DFT results

PET-OMat-S (machine-learned potential) run on FeMn2As [F-43m] finished: volume = 12 Å³/atom
HSE06 hybrid DFT run on VOF [P41212], (100) slab, film thickness 9.2 Å finished: largest spin moment on one atom = 1.645 μB
DFT-LDA run on rock-salt CaO finished: calculated widest gap near the Fermi level = 3.467 eV, calculated gap between filled and empty levels = 3.467 eV [experiment: band gap = 6.9 eV (direct, optical)]
LDA (VWN) run on Ni7Sn [Fm-3m], Mn substituting for Ni (next to 12 Ni), 1 in 28 finished: density of states within about 0.4 eV of the Fermi level = 1.498 states/eV per atom, spin polarisation near the Fermi level = -11.20 %, largest spin moment on one atom = 2.905 μB
optB86b-vdW run on Ni6Sb [P4/mmm], Cu_Ni (site 2 of 3), 1 of 24 replaced finished: density of states within about 0.4 eV of the Fermi level = 1.360 states/eV per atom, spin polarisation near the Fermi level = -24.72 %, net spin moment of the cell = 5.766 μB, largest spin moment on one atom = 0.507 μB
PET-MAD-S 1.6 (machine-learned potential) run on ScAl2Si [I-4m2] (remark: without LO-TO splitting) finished: highest zone-center phonon = 366 cm-1
DFT (PBEsol) run on Sn2Rh2Sr [I4/mmm] finished: bulk modulus = 87 GPa
rev-vdW-DF2 run on cubic PdRb2I6, (111) slab, film thickness 12.8 Å (remark: doubtful: the gap is so narrow that the bands may be crossed or inverted) finished: calculated smallest direct gap = 0.106 eV
r2SCAN meta-GGA run on In2V3TiC2 [P3m1], neutral In_Ti, pure-element reservoirs, 32-atom supercell finished: formation energy = 3.8 eV
r2SCAN meta-GGA run on Cu2Al3 [P-3m1], Hf substituting for Cu, 1 in 12 finished: lattice constant a = 4.181 Å, lattice constant c = 5.052 Å, mean distance from the doped site to its 11 nearest neighbours = 2.707 Å, change in volume per atom = 5.160 %
DFT (PBEsol) run on scheelite VScO4, (001) slab, film thickness 7.9 Å finished: surface energy = 0.6 J/m2
WC run on Cd2Zn3Se5 [R3m], (11-20) surface, 8.2 Å film finished: ionization potential = 5.8 eV
r2SCAN meta-GGA run on CrRu3Pt2 [Pm] finished: density of states within about 0.4 eV of the Fermi level = 0.909 states/eV per atom
HSE06 hybrid DFT run on RbNbAsO5Cl [P4/nmm], (100) surface, 10.0 Å film finished: ionization potential = 8.1 eV
HISS run on In2SeS [P63mc], sheet, number of layers: 2 finished: calculated band gap = 2.4 eV
r2SCAN meta-GGA run on Mo2GaC MAX phase [P63/mmc], As substituting for Ga, 1 in 8 finished: density of states within about 0.4 eV of the Fermi level = 0.520 states/eV per atom